Simulation summary

Within scalar-relativistic PBE0, a free pair of neutral silicon and lutetium atoms (zero of energy at infinitely separated atoms, lowest electronic state obtained) (remark: not checked against measurements) is found to have an energy relative to the separated atoms at R = 1.2 Å of 48.17 eV, an energy relative to the separated atoms at R = 1.3 Å of 30.95 eV, an energy relative to the separated atoms at R = 1.4 Å of 19.93 eV, an energy relative to the separated atoms at R = 1.5 Å of 12.76 eV, an energy relative to the separated atoms at R = 1.6 Å of 7.996 eV and an energy relative to the separated atoms at R = 1.8 Å of 2.485 eV.

a free pair of neutral calcium and strontium atoms (zero of energy at infinitely separated atoms, lowest electronic state obtained) was studied in scalar-relativistic MP2 (remark: not checked against measurements), where its energy relative to the separated atoms at R = 0.4 Å equals 2641.3 eV, its energy relative to the separated atoms at R = 0.45 Å equals 1869.3 eV, its energy relative to the separated atoms at R = 0.5 Å equals 1366.2 eV, its energy relative to the separated atoms at R = 0.6 Å equals 796.6 eV, its energy relative to the separated atoms at R = 0.7 Å equals 501.3 eV and its energy relative to the separated atoms at R = 0.8 Å equals 325.4 eV.

Within scalar-relativistic r2SCAN, an isolated pair of neutral Cu and Kr atoms (lowest electronic state found, relative to the separate atoms) (remark: not checked against measurements) is found to have an energy relative to the separated atoms at R = 0.25 Å of 10610.5 eV, an energy relative to the separated atoms at R = 0.3 Å of 6968.1 eV, an energy relative to the separated atoms at R = 0.35 Å of 4607.8 eV, an energy relative to the separated atoms at R = 0.4 Å of 3187.2 eV, an energy relative to the separated atoms at R = 0.45 Å of 2291.1 eV and an energy relative to the separated atoms at R = 0.5 Å of 1671.6 eV.

a free pair of neutral phosphorus and bismuth atoms (zero of energy at infinitely separated atoms, lowest electronic state obtained) was studied in scalar-relativistic CCSD(T) (remark: not checked against measurements; lacks spin-orbit coupling, which matters here), where its energy relative to the separated atoms at R = 1.6 Å equals 10.90 eV, its energy relative to the separated atoms at R = 1.8 Å equals 2.042 eV, its energy relative to the separated atoms at R = 2 Å equals -1.721 eV and its energy relative to the separated atoms at R = 2.2 Å equals -2.937 eV.

Within scalar-relativistic CCSD(T), a free pair of neutral technetium and lead atoms (zero of energy at infinitely separated atoms, lowest electronic state obtained) (remark: not checked against measurements; lacks spin-orbit coupling, which matters here) is found to have an energy relative to the separated atoms at R = 1.1 Å of 192.7 eV, an energy relative to the separated atoms at R = 1.2 Å of 127.5 eV, an energy relative to the separated atoms at R = 1.3 Å of 84.91 eV, an energy relative to the separated atoms at R = 1.6 Å of 24.95 eV, an energy relative to the separated atoms at R = 1.8 Å of 9.578 eV and an energy relative to the separated atoms at R = 2.2 Å of -0.526 eV.

Within scalar-relativistic Hartree-Fock, an isolated pair of neutral H and Mn atoms (lowest electronic state found, relative to the separate atoms) (remark: not checked against measurements) is found to have an energy relative to the separated atoms at R = 1.2 Å of 1.686 eV and an energy relative to the separated atoms at R = 1.3 Å of 0.385 eV.

Within scalar-relativistic PBE0, a free pair of neutral magnesium and argon atoms (zero of energy at infinitely separated atoms, lowest electronic state obtained) (remark: not checked against measurements) is found to have an energy relative to the separated atoms at R = 0.4 Å of 1054.5 eV, an energy relative to the separated atoms at R = 0.45 Å of 784.4 eV, an energy relative to the separated atoms at R = 0.5 Å of 579.2 eV, an energy relative to the separated atoms at R = 0.6 Å of 332.3 eV, an energy relative to the separated atoms at R = 0.7 Å of 205.2 eV and an energy relative to the separated atoms at R = 0.8 Å of 135.5 eV.

Within scalar-relativistic MP2, an isolated pair of neutral N and Sr atoms (lowest electronic state found, relative to the separate atoms) (remark: not checked against measurements) is found to have an energy relative to the separated atoms at R = 1.8 Å of -0.593 eV and an energy relative to the separated atoms at R = 2 Å of -0.708 eV.

a free pair of neutral sulfur and copper atoms (zero of energy at infinitely separated atoms, lowest electronic state obtained) was studied in scalar-relativistic MP2 (remark: not checked against measurements; less sure, as one determinant describes the pair poorly), where its energy relative to the separated atoms at R = 0.3 Å equals 3589.1 eV.

Within scalar-relativistic Hartree-Fock, a free pair of neutral oxygen and mercury atoms (zero of energy at infinitely separated atoms, lowest electronic state obtained) (remark: not checked against measurements) is found to have an energy relative to the separated atoms at R = 0.2 Å of 10008.1 eV, an energy relative to the separated atoms at R = 0.25 Å of 6210.4 eV, an energy relative to the separated atoms at R = 0.3 Å of 4016.2 eV, an energy relative to the separated atoms at R = 0.35 Å of 2695.4 eV, an energy relative to the separated atoms at R = 0.4 Å of 1882.1 eV and an energy relative to the separated atoms at R = 0.45 Å of 1354.1 eV.

an isolated pair of neutral Lu and Hf atoms (lowest electronic state found, relative to the separate atoms) was studied in scalar-relativistic r2SCAN (remark: not checked against measurements), where its energy relative to the separated atoms at R = 0.9 Å equals 427.1 eV and its energy relative to the separated atoms at R = 1 Å equals 252.8 eV.

Within scalar-relativistic CCSD(T), a free pair of neutral gallium and strontium atoms (zero of energy at infinitely separated atoms, lowest electronic state obtained) (remark: not checked against measurements) is found to have an energy relative to the separated atoms at R = 0.9 Å of 214.2 eV, an energy relative to the separated atoms at R = 1 Å of 139.6 eV, an energy relative to the separated atoms at R = 1.1 Å of 93.51 eV, an energy relative to the separated atoms at R = 1.2 Å of 63.57 eV, an energy relative to the separated atoms at R = 1.3 Å of 43.73 eV and an energy relative to the separated atoms at R = 1.4 Å of 30.48 eV.

Within scalar-relativistic Hartree-Fock, a pair of neutral Si atoms in vacuum (zero of energy at infinitely separated atoms, lowest electronic state obtained) (remark: not checked against measurements) is found to have an energy relative to the separated atoms at R = 0.125 Å of 10041.7 eV, an energy relative to the separated atoms at R = 0.15 Å of 7389.9 eV, an energy relative to the separated atoms at R = 0.2 Å of 4329.5 eV, an energy relative to the separated atoms at R = 0.25 Å of 2721.9 eV, an energy relative to the separated atoms at R = 0.3 Å of 1819.8 eV and an energy relative to the separated atoms at R = 0.35 Å of 1288.1 eV.

Within scalar-relativistic PBE0, a free pair of neutral selenium and iodine atoms (zero of energy at infinitely separated atoms, lowest electronic state obtained) (remark: not checked against measurements) is found to have an energy relative to the separated atoms at R = 1.3 Å of 64.52 eV, an energy relative to the separated atoms at R = 1.4 Å of 43.00 eV, an energy relative to the separated atoms at R = 1.5 Å of 28.02 eV, an energy relative to the separated atoms at R = 1.6 Å of 17.64 eV, an energy relative to the separated atoms at R = 1.8 Å of 5.680 eV and an energy relative to the separated atoms at R = 2 Å of 0.354 eV.

Within scalar-relativistic r2SCAN, an isolated pair of neutral Fe and Ga atoms (lowest electronic state found, relative to the separate atoms) (remark: not checked against measurements) is found to have an energy relative to the separated atoms at R = 0.25 Å of 8514.9 eV, an energy relative to the separated atoms at R = 0.3 Å of 5524.7 eV, an energy relative to the separated atoms at R = 0.35 Å of 3795.0 eV, an energy relative to the separated atoms at R = 0.4 Å of 2590.5 eV, an energy relative to the separated atoms at R = 0.45 Å of 1779.0 eV and an energy relative to the separated atoms at R = 0.5 Å of 1254.9 eV.

an isolated pair of neutral Mg and Co atoms (lowest electronic state found, relative to the separate atoms) was studied in scalar-relativistic CCSD(T) (remark: not checked against measurements), where its energy relative to the separated atoms at R = 0.15 Å equals 10957.1 eV, its energy relative to the separated atoms at R = 0.2 Å equals 6249.2 eV, its energy relative to the separated atoms at R = 0.25 Å equals 3967.5 eV, its energy relative to the separated atoms at R = 0.3 Å equals 2644.6 eV, its energy relative to the separated atoms at R = 0.35 Å equals 1776.2 eV and its energy relative to the separated atoms at R = 0.4 Å equals 1228.4 eV.